Computed values

r2SCAN gives B2 K1 O6 Sb1 (R-3, No. 148) a ρ$_{calc}$ of 3.68 g cm⁻³, an E$_{compound}$ − E$_{competing}$ phases of -9 meV per atom and a cohesion energy of 5.50 eV per atom.
r2SCAN gives Au3 In3 Li4 Na2 (I-4m2, No. 119) a ρ$_{calc}$ of 7.55 g cm⁻³, an E$_{compound}$ − E$_{competing}$ phases of 37 meV per atom, a cohesion energy of 2.58 eV per atom and a DOS(E$_{F}$) of 0.32 per eV per atom.
r2SCAN+rVV10 gives SbAs (antimony arsenide) (R3m, No. 160) a ρ$_{calc}$ of 6.31 g cm⁻³, an E$_{compound}$ − E$_{competing}$ phases of -11 meV per atom, a cohesion energy of 2.94 eV per atom and a DOS(E$_{F}$) of 0.09 per eV per atom. Experiment gives SbAs (allemontite, R-3m) a density of 6 g/cm³.
r2SCAN predicts that YP$_{5}$O$_{14}$ (yttrium pentaphosphate) (C2/c, No. 15) has a ρ$_{calc}$ of 3.02 g cm⁻³, an E$_{compound}$ − E$_{competing}$ phases of -22 meV per atom and a cohesion energy of 5.58 eV per atom.
r2SCAN+rVV10 predicts that F1 I2 In1 (Cmcm, No. 63) has a ρ$_{calc}$ of 4.22 g cm⁻³, an E$_{compound}$ − E$_{competing}$ phases of 86 meV per atom and a cohesion energy of 2.88 eV per atom.
r2SCAN predicts that Li2 S4 Sn1 Sr1 (I-42m, No. 121) has a ρ$_{calc}$ of 3.23 g cm⁻³ and a cohesion energy of 3.93 eV per atom. As measured, it has a density of 3.296 g/cm³ (tetragonal, calculated from X-ray cell).
r2SCAN+rVV10 predicts that CsBiMgSe3 (Cmcm) has a ρ$_{calc}$ of 5.23 g cm⁻³, an E$_{compound}$ − E$_{competing}$ phases of 22 meV per atom and a cohesion energy of 3.30 eV per atom.
r2SCAN+rVV10 gives Br3 Ge1 Li1 (P6$_{3}$, No. 173) a ρ$_{calc}$ of 3.94 g cm⁻³, an E$_{compound}$ − E$_{competing}$ phases of 30 meV per atom and a cohesion energy of 3.03 eV per atom.
r2SCAN gives PtBi$_{2}$ (platinum dibismuthide) (Fm-3m, No. 225) a ρ$_{calc}$ of 12.88 g cm⁻³, an E$_{compound}$ − E$_{competing}$ phases of 70 meV per atom, a cohesion energy of 3.62 eV per atom and a DOS(E$_{F}$) of 0.37 per eV per atom. As measured, PtBi2 (pyrite, Pa-3) has a density of 13.526 g/cm³ (298 K).
r2SCAN predicts that Sr2PbO2(SO4) (Cmc21) has a ρ$_{calc}$ of 5.00 g cm⁻³, an E$_{compound}$ − E$_{competing}$ phases of 45 meV per atom and a cohesion energy of 4.89 eV per atom.
r2SCAN+rVV10 predicts that SrCuSeF (P4/nmm) has a ρ$_{calc}$ of 5.80 g cm⁻³, an E$_{compound}$ − E$_{competing}$ phases of -23 meV per atom and a cohesion energy of 4.70 eV per atom.
r2SCAN gives LiNi2Sn3 (P-6m2) a ρ$_{calc}$ of 7.18 g cm⁻³, a cohesion energy of 3.66 eV per atom and a DOS(E$_{F}$) of 0.357 per eV per atom.